Calculated properties

Fe2NiPt (P4/mmm) | PBEsol+SOC | mean density of states in a window of roughly ±0.4 eV centred on EF 0.845 states/eV per atom | largest local magnetic moment (spin contribution) 2.688 μ_B | magnitude of the largest atomic orbital magnetic moment 0.071 μ_B
Au4Cu4In (100) surface (I4/m), 4.0 Å thick | HSE (remark: doubtful) | work function 4.8 eV
CaNi4Sn2 (I4/mcm) | HSE | mean density of states in a window of roughly ±0.4 eV centred on EF 0.379 states/eV per atom
BaMg5Au2 (010) surface (Immm), 12.4 Å thick | r²SCAN | mean nearest-neighbour distance 2.822 Å | slab thickness d between the centres of the outermost atoms 11.01 Å | shortest nearest-neighbor distance 2.686 Å